First-principles data

## Ra2SrMoO6 [R-3], start: r²SCAN
G₀W₀@r²SCAN results
lowest direct r2SCAN+G0W0 bandgap: 3.84 eV
difference between the direct and fundamental band gaps (G0W0 from r2SCAN): 0.00 eV

## As2TeSe2 [Cmc2_1], start: r²SCAN
G₀W₀@r²SCAN results
lowest direct r2SCAN+G0W0 bandgap: 1.97 eV
difference between the direct and fundamental band gaps (G0W0 from r2SCAN): 0.11 eV